Simulation summary

Q: What does DFT (PBEsol) give for PdMoHf2 (P4/mmm, no. 123) (remark: without LO-TO splitting)?
A: The maximum zone-center phonon frequency (no LO-TO splitting) is 204 1/cm.

Q: What does EV93 give for InGa5As6 (P31m) (-1.5% uniaxial strain along [11-20])?
A: The calculated Eg (direct) is 0.674 eV.

Task: estimate the r2SCAN meta-GGA result for Zn3Cd3S4Se2 (P3m1, no. 156).
Answer: ΔHf -0.85 eV per atom

Task: estimate the r2SCAN meta-GGA result for SnIn2Te (I-42d, no. 122).
Answer: cell volume per atom 36.5 A^3/atom

Task: estimate the HSE06 hybrid DFT result for B20 AlPt (+0.8% biaxial strain in the (111) plane).
Answer: density of states within about 0.2 eV of the Fermi energy 0.157 states/eV per atom, E_strain 1.833 meV per atom and direction-averaged in-plane stress σip (positive for tension) 2.552 GPa

Task: estimate the HSEsol result for Al3As2Sb (I-4m2, no. 119).
Answer: frequency of the lowest Γ-point optical mode (negative values denote imaginary frequencies) 74.75 1/cm

Task: estimate the HSE12 result for Fe2CaSi2 (I4/mmm, no. 139) (+2% uniaxial strain along [100]).
Answer: calculated energy gap 0.00 eV

Q: What does B3LYP give for Zn3Se2Te (Imm2, no. 44)?
A: The cell volume per atom is 26.1 A^3/atom.

Task: estimate the DFT (PBEsol) result for ordered Si2.5Ge1.5C (R3m, no. 160) (at 4 GPa).
Answer: density of states within about 0.2 eV of the Fermi energy 0.192 states/eV per atom

Task: estimate the DFT (PBEsol) result for ZnBeSi2SbP3 (P1, no. 1).
Answer: compression modulus 84 GPa

Task: estimate the r²SCAN+SOC result for GaRhCa2N (P4/mmm, no. 123).
Answer: cell volume per atom 18.9 A^3/atom

Task: estimate the M08-HX result for ordered In0.2Al0.8P0.8Sb0.2 (R3m, no. 160) (+1.5% uniaxial strain along [11-20]).
Answer: calculated energy gap 2.76 eV

Task: estimate the HSE06+D3(BJ) result for ordered Sn0.25Ge0.75S0.5Se1.5 (Pm, no. 6).
Answer: calculated Eg (direct) 0.510 eV

Q: What does DFT (PBEsol) give for ZrY2P3 (I4/mmm, no. 139)?
A: The calculated energy gap is 0.00 eV.

Q: What does r2SCAN meta-GGA give for Cd2Be4S3Se3 (P3m1)?
A: The frequency of the lowest Γ-point optical mode (negative values denote imaginary frequencies) is 33.60 1/cm.

Q: What does DFT-LDA give for MgGaScSe2Te2 (C2)?
A: The cell volume per atom is 28.6 A^3/atom.

Q: What does r2SCAN meta-GGA give for Pd3Zr (Pm-3m, no. 221) (on the lattice of TiPd3)?
A: The frequency of the lowest Γ-point optical mode (negative values denote imaginary frequencies) is 163.9 1/cm, the e-ph coupling constant is 0.072 and the mean free path of electrons at 300 K is 62.67 nm.

Task: estimate the PET-MAD-S 1.6 (machine-learned potential) result for Zn6S5Se (P3m1, no. 156).
Answer: cell volume per atom 20.1 A^3/atom

Task: estimate the r2SCAN meta-GGA result for Nb2Ca4Se9 (P63/m, no. 176).
Answer: elastic stiffness constant C11 46.27 GPa, elastic stiffness constant C12 76.47 GPa, elastic stiffness constant C13 28.33 GPa, elastic stiffness constant C33 44.72 GPa and elastic stiffness constant C44 15.70 GPa

Task: estimate the HSE06+D3 result for Ga2Zn2S5 (P-3m1, no. 164).
Answer: calculated Eg (direct) 2.146 eV

Task: estimate the r2SCAN meta-GGA result for Al5GaP6 (C222, no. 21).
Answer: lattice constant a 5.469 angstrom, b-axis lattice constant 16.41 angstrom, c-axis length 5.469 angstrom, crystallographic density Dx 2.643 g/cm³ and average nearest-neighbor distance 2.367 angstrom

Q: What does DFT (PBEsol) give for Cu2SrO4 (I41/a, no. 88)?
A: The frequency of the lowest Γ-point optical mode (negative values denote imaginary frequencies) is 136.8 1/cm.

Q: What does r2SCAN meta-GGA give for AlGaIn4As6 (P3m1, no. 156) (remark: without LO-TO splitting)?
A: The maximum zone-center phonon frequency (no LO-TO splitting) is 359 1/cm.

Q: What does GFN1-xTB (tight binding) give for B2AsN (P-4m2, no. 115) (at 2 GPa) (remark: without LO-TO splitting)?
A: The maximum zone-center phonon frequency (no LO-TO splitting) is 859 1/cm.

Task: estimate the r²SCAN+rVV10 result for GaScSb2Te6 (R3m, no. 160).
Answer: crystallographic density Dx 6.106 g/cm³, average nearest-neighbor distance 2.924 angstrom, lattice constant a 4.170 angstrom, c-axis length 60.88 angstrom and mean bond length between the Ga site and its 6 nearest neighbours 2.929 angstrom

Q: What does optB88-vdW give for MoLi2NaF6 (R-3, no. 148) (+3% uniaxial strain along [0001], other dimensions held)?
A: The maximum spin magnetic moment on a single atom is 2.542 μ_B.

Q: What does HSE06 hybrid DFT give for GaPt2Ca2 (Immm, no. 71) (remark: without LO-TO splitting)?
A: The maximum zone-center phonon frequency (no LO-TO splitting) is 223 1/cm.

Task: estimate the r2SCAN meta-GGA result for ordered CdS0.5Se0.5 (I41/amd, no. 141).
Answer: lattice constant a 5.576 angstrom, c-axis length 11.13 angstrom, crystallographic density Dx 6.446 g/cm³, average nearest-neighbor distance 2.724 angstrom, d_min(Cd–first shell) 2.702 angstrom and longest Cd–neighbour distance in the first coordination sphere 2.863 angstrom

Q: What does PET-MAD-S 1.6+D3(BJ) (machine-learned potential) give for ordered AlP0.2As0.6Sb0.2 (Imm2, no. 44)?
A: The frequency of the lowest Γ-point optical mode (negative values denote imaginary frequencies) is 63.00 1/cm, the orientation-averaged phonon thermal conductivity at 300 K is 34.22 W m-1 K-1 and the directionally averaged lattice thermal conductivity at 300 K without isotope scattering is 34.50 W m-1 K-1.

Task: estimate the r2SCAN meta-GGA result for Zn2Cd2Mg2SO5 (C2, no. 5).
Answer: mean bond length between the O site and its 4 nearest neighbours 2.085 angstrom

Q: What does r2SCAN meta-GGA give for ScZrGa4 (F-43m) (remark: doubtful: two programs disagree under PBEsol)?
A: The electron-phonon resistivity at 300 K is 26.8 μΩ·cm.

Task: estimate the r²SCAN+rVV10 result for Pb2SrO2I2 (C2/m, no. 12).
Answer: cell volume per atom 28.2 A^3/atom